- BO adsorbed on Si-terminated t-WSi$_2$(112): rev-vdW-DF2 net charge of the adsorbed species by Bader analysis -1.25 e, adsorption-induced work function shift Δφ for a surface area of 1.24 nm² per adsorbate 0.09 eV, highest harmonic vibrational frequency of the adsorbate 1227 cm⁻¹